DFT results

monoclinic Ni3GeSe4 in Pc by MACE-MPA-0 (machine-learned potential) -> volume 19.8 Å³/atom
YSi2 in P6/mmm, +3.38% shear strain between [1-100] and [11-20] by r2SCAN (remark: doubtful: the k-mesh, or the interpolation on it, may be too coarse) -> energy relative to the unstrained cell -2.316 meV/atom, shear stress -0.660 GPa
trigonal TiRe3S4Se4 in P3m1 by HSE06+D3(BJ) -> energy of formation -0.53 eV/atom
orthorhombic HHgOF in Pmn2_1 by SCAN -> theoretical band gap 0.57 eV
tetragonal Ti-Rh-Cu compound TiRhCu2 in I4/mmm, -1.5% [100] uniaxial strain by PBEsol -> volume 12.7 Å³/atom
tetragonal hafnium nickel arsenide (HfNi2As2) in I4/mmm by PET-OMat-S (machine-learned potential) -> energy of formation -0.42 eV/atom
rhombohedral Y-Pd-Zn-Ga compound Y4Pd2ZnGa in R-3m by HSE06 -> density of states within about 0.2 eV of the Fermi level 0.546 states/eV per atom
orthorhombic tantalum molybdenum oxide (Ta2MoO8) in Cmm2 by PBEsol+U -> volume 13.8 Å³/atom
cubic gallium antimonide (GaSb) in Pa-3 by HSE06 -> theoretical band gap 0.00 eV; vs experiment: GaSb (sphalerite, F-43m): band gap 0.68 eV (298 K)
tetragonal cerium platinum silicide (CePtSi) in I4_1md, at p = 1.5 GPa by PBEsol -> reflectance at 589 nm 55.94 %, refractive index at 589 nm 2.406, extinction coefficient at 589 nm 3.200, refractive index at 193 nm 1.542, extinction coefficient at 193 nm 1.937
tetragonal AlBN2 in P-4m2, (110) plane strained biaxially by +1.5% by PET-OMat-S (machine-learned potential) -> volume 8.3 Å³/atom
orthorhombic C13H9NSe in P2_12_12_1, at p = 4 GPa by HSE06+D3(BJ) (remark: doubtful: the cell isn't fully relaxed; without LO-TO splitting) -> top optical phonon 3284 cm-1
trigonal Pd3SeS3Te2 in P3m1, keeping the Pt3SeS3Te2 lattice by SCAN -> density of states within about 0.2 eV of the Fermi level 0.414 states/eV per atom
Mg4Se2I3Br in Cm by HSE06+D3(BJ) -> theoretical band gap 3.40 eV
monoclinic gold chloride (AuCl3) in P2_1/c, at p = 8 GPa by LDA -> mean electron mass 1.58 m_e
Sr2W3O8 in C2/m, -1.2% biaxial strain in the (010) plane by HSE06 -> density of states within about 0.4 eV of the Fermi level 0.064 states/eV per atom
orthorhombic Zr-Co-Cu compound Zr8Co3Cu in C222, (010) plane strained biaxially by -0.5% by r2SCAN -> density of states within about 0.4 eV of the Fermi level 1.142 states/eV per atom, energy relative to the unstrained cell 0.255 meV/atom, mean in-plane stress, positive in tension -0.416 GPa
tetragonal Cs3SO4F in I4/mcm by r2SCAN -> density 4.455 g/cm³, mean distance to the nearest neighbour 2.127 Å, lattice constant a 8.021 Å, lattice constant c 11.91 Å, mean distance from the S site to its 4 nearest neighbours 1.485 Å
trigonal GeGaBiSe in P3m1 by rev-vdW-DF2 (remark: without LO-TO splitting) -> top optical phonon 265 cm-1
orthorhombic YAlGeO5 in Pbam, (010) plane strained biaxially by +3% by r2SCAN (remark: doubtful) -> hole mass (harmonic mean over directions) 3.442 m_e
tetragonal barium copper chromium arsenide (BaCuCrAs2) in I-4m2, parallel spins by r2SCAN -> volume 22.1 Å³/atom
trigonal indium gallium aluminum arsenide (In2Ga3Al3As8) in P3m1, P3m1-type order, 30% pairs of dissimilar atoms by r2SCAN -> energy relative to the P3m1 order with 20% unlike pairs 0.061 meV/atom
BaMgAg2V2O8 in P-3, +1.6% uniaxial strain along [0001] by r2SCAN -> energy relative to the unstrained cell 0.842 meV/atom, uniaxial stress, positive in tension 1.460 GPa
hexagonal Mg-Pt-Ga compound MgPtGa in P-6m2 by MACE-MPA-0 (machine-learned potential) -> volume 16.7 Å³/atom